HSE06 hybrid DFT gives Al4PAsSb2 [R3m] a theoretical largest gap near E$_{F}$ of 1.258 eV and a theoretical highest occupied to lowest unoccupied eigenvalue gap of 1.258 eV.

HSEsol gives BaB2SnO6 [R-3] a theoretical largest gap near E$_{F}$ of 5.596 eV and a theoretical highest occupied to lowest unoccupied eigenvalue gap of 5.596 eV.

DFT (PBEsol) predicts that a neutral Ca vacancy (site 2 of 3) in SrCa3Au4 [P4/mmm] (32-atom cell) has a density of electronic states g(E) within roughly 0.4 eV on either side of the Fermi level of 0.598 states/eV per atom.

r2SCAN meta-GGA predicts that a (0001)-oriented surface of Mg$_{3}$La [P6$_{3}$/mmc, No. 194] (5.2 Å thin film) has an average nearest-neighbor distance of 3.239 Å, a film thickness (nucleus to nucleus) of 2.601 Å and a shortest interatomic distance d$_{min}$ of 3.217 Å.

r2SCAN meta-GGA gives a (010)-oriented surface of Sr$_{2}$Ir$_{2}$CuSi$_{3}$ [Amm2, No. 38] (8.4 Å thin film) a density of electronic states g(E) within roughly 0.2 eV on either side of the Fermi level of 0.574 states/eV per atom.

r2SCAN meta-GGA predicts that a (100)-oriented surface of CoAu$_{2}$Zn$_{5}$ [I4/mmm, No. 139] (5.9 Å thin film) has a density of electronic states g(E) within roughly 0.2 eV on either side of the Fermi level of 0.381 states/eV per atom.

DFT (PBEsol) gives As$_{\mathrm{P}}$ in BaMnFeP$_{2}$ [I$\bar{4}$m2, No. 119] (1 in every 10 substituted) a substitution energy E$_{sub}$ of 0.77 eV.

HSE06 hybrid DFT gives a 2D sheet of ZrTiSnS$_{6}$ a theoretical largest gap near E$_{F}$ of 1.406 eV and a theoretical highest occupied to lowest unoccupied eigenvalue gap of 1.406 eV.

HSE06 hybrid DFT gives neutral Sc$_{\mathrm{In}}$ in Sc$_{10}$In$_{3}$Te$_{3}$ [P$\bar{6}$2m, No. 189] (32-atom host supercell) a density of electronic states g(E) within roughly 0.4 eV on either side of the Fermi level of 0.617 states/eV per atom.

PET-OMat-S (machine-learned potential) gives a neutral In vacancy (site 1 of 2) in Ag15In4Sn [P4/mmm] (40-atom cell, from the pure elements) a formation energy of 0.74 eV.

MACE-MPA-0+D3(BJ) (machine-learned potential) gives Ag$_{\mathrm{Sr}}$ (6-fold site) in Sr$_{3}$SiO$_{5}$ [P4/ncc, No. 130] (1 in every 12 substituted) a substitution energy E$_{sub}$ of 5.66 eV.

r2SCAN+D3(BJ)-ATM gives a (101)-oriented surface of Ca$_{3}$Ga$_{2}$O$_{6}$ [I4/mmm, No. 139] (3.7 Å thin film) a theoretical direct gap E$_{g}$,dir of 2.739 eV.

HSE06 hybrid DFT predicts that Cu$_{\mathrm{Ge}}$ in gamma-Mg$_{2}$GeO$_{4}$ (1 in every 8 substituted) has a theoretical largest gap near E$_{F}$ of 3.213 eV, a theoretical highest occupied to lowest unoccupied eigenvalue gap of 1.883 eV, a net magnetic moment of the simulation cell (spin only) of 3 Bohr magnetons and a largest single-site spin moment (m$_{max}$) of 1.146 Bohr magnetons. Measurements on Mg2GeO4 (spinel, Fd-3m) find an optical gap of 5.1 eV (film, spectroscopic ellipsometry).

HSE06+D3(BJ) predicts that ordered GaGeTe$_{0.75}$S$_{0.25}$ [Pm, No. 6] (remark: doubtful: it includes the strain energy of another functional's geometry) has an alloy formation enthalpy from the R$\bar{3}$m parent compounds GaGeTe and GaGeS of 9.898 meV/atom.

r2SCAN+SOC predicts that neutral Te$_{\mathrm{Ge}}$ in AgCuHgGeTe$_{4}$ [I$\bar{4}$, No. 82] (pure-element reservoirs, 32-atom supercell) (remark: doubtful: it includes the strain energy of another functional's geometry) has a formation energy of 1.44 eV.

r2SCAN meta-GGA predicts that P substituting for N (next to 3 Nb and 3 Zr) in Zr2TaNb3N6 [Pm] (1 in 12) has a substitution energy E$_{sub}$ of 3.49 eV.

PET-OMAD-S (machine-learned potential) predicts that CdCu5As2S6Se2 [Pm] (far pair) has a pair interaction energy (negative = attractive) of -0.018 eV.

DFT (PBEsol) predicts that a (001)-oriented surface of MgTbNi [Cmcm, No. 63] (3.9 Å thin film) has an average nearest-neighbor distance of 2.508 Å, a film thickness (nucleus to nucleus) of 2.080 Å and a shortest interatomic distance d$_{min}$ of 2.388 Å.

PBEsol+U predicts that neutral Cu$_{\mathrm{Au}}$ in GdAuCu$_{4}$ [F$\bar{4}$3m, No. 216] (24-atom host supercell) has a density of electronic states g(E) within roughly 0.4 eV on either side of the Fermi level of 0.462 states/eV per atom, an electron spin polarization in an energy window around E$_{F}$ of -3.34 %, a net magnetic moment of the simulation cell (spin only) of 29 Bohr magnetons and a largest single-site spin moment (m$_{max}$) of 6.917 Bohr magnetons.

DFT (PBEsol) gives a (11$\bar{2}$0)-oriented surface of InBP$_{2}$ [P3m1, No. 156] (9.0 Å thin film) a surface energy per unit area of -0.06 J/m².

DFT (PBEsol) gives a (100) film of Ti2Pd2In (about 11 Å thick (on the ordered crystal's own axes), with Cu for the outermost Pd) (remark: doubtful: the cells may be in different spin or electronic states, so their differences needn't come from the stated change) a magnetic moment of 0.19 μB/atom.

r2SCAN+D3(BJ)-ATM gives a (0001)-oriented surface of Zr$_{3}$In [P6$_{3}$/mmc, No. 194] (10.3 Å thin film) a work function Φ of 4.05 eV.

B3LYP gives Br$_{\mathrm{Cl}}$ (site 1 of 2) in Fr$_{2}$TaSCl$_{5}$ [I4mm, No. 107] (1 in every 20 substituted) a theoretical largest gap near E$_{F}$ of 3.771 eV and a theoretical highest occupied to lowest unoccupied eigenvalue gap of 3.771 eV.

optB88-vdW predicts that ordered TiTa$_{0.5}$Nb$_{0.5}$Al$_{5}$Hg [Pmm2, No. 25] (small pair separation) has a density of electronic states g(E) within roughly 0.4 eV on either side of the Fermi level of 0.508 states/eV per atom.